Computed values

According to r2SCAN+rVV10, the reaction O-[C3H9Si]* + TiI4 → O-TiI3* + [C3H9Si]I at a full inhibitor layer of (dimethylamino)trimethylsilane (bound by SiMe3(NMe2) + H* → SiC3H9* + C2H7N; 2.8 per nm²), less one molecule per cell, on amorphous SiO2 with 4.1 OH/nm² (1.45 nm² cell) (remark: one patch of a glass that a learned potential made; the slab has a lower form) has a Bader charge of the reacting O atom at the transition state of -1.49 e, a Bader charge of the reacting Si atom at the transition state of 2.83 e, a Bader charge of the reacting Ti atom at the transition state of 1.84 e and a Bader charge of the reacting I atom at the transition state of -0.50 e. According to r2SCAN+rVV10, the reaction O-H* + HfCp(OMe)3 → O-Hf(OMe)3* + CpH (HfCp(OMe)3 = (cyclopentadienyl)trimethoxohafnium) at a full inhibitor layer of acetic acid (bound by AcOH + OH* → C2H3O2* + H2O; 6.7 per nm²), less one molecule per cell, on amorphous HfO2 with 6.7 OH/nm² (1.19 nm² cell) (remark: a surface atom is drawn up, over an unknown barrier; an unconfirmed saddle; one patch of a glass that a learned potential made) has a Bader charge of the reacting O atom at the transition state of -1.31 e, a Bader charge of the reacting H atom at the transition state of 0.35 e, a Bader charge of the reacting Hf atom at the transition state of 2.62 e and a Bader charge of the reacting C atom at the transition state of -0.19 e.